Computed values

According to LDA, CHf₄N₃ [#166] (remark: doubtful: it includes the strain energy of another functional's geometry) has a ΔE relative to C2/m (form 1) of 13.50 meV per atom.
At the r2SCAN+rVV10 level, AuSe [P63/mmc] (remark: doubtful: it includes the strain energy of another functional's geometry) shows a ΔE relative to C2/m (form 1) of 257.6 meV per atom.
According to AM05, alpha-bismuth monoiodide [#12] (initial symmetry C2/m, configuration 2) (remark: doubtful: it includes the strain energy of another functional's geometry) has a ΔE relative to C2/m (form 1) of 1.73 meV per atom.